DFT results

La5Bi3 (space group P6_3/mcm)
functional: r2SCAN+rVV10
remark: metallic, and in good metals electrons carry most of the heat
bulk/shear modulus ratio: 1.91
longitudinal sound velocity: 3.38 km s⁻¹
transverse sound velocity: 1.88 km s⁻¹
average elastic wave velocity v_m: 2.09 km s⁻¹
Θ_D: 192 K
minimum lattice thermal conductivity: 0.38 W m-1 K-1

Sc3RhZn (space group Cmcm)
functional: DFT (r2SCAN)
remark: metallic, and in good metals electrons carry most of the heat
bulk/shear modulus ratio: 2.30
longitudinal sound velocity: 5.09 km s⁻¹
transverse sound velocity: 2.67 km s⁻¹
average elastic wave velocity v_m: 2.99 km s⁻¹
Θ_D: 333 K
minimum lattice thermal conductivity: 0.82 W m-1 K-1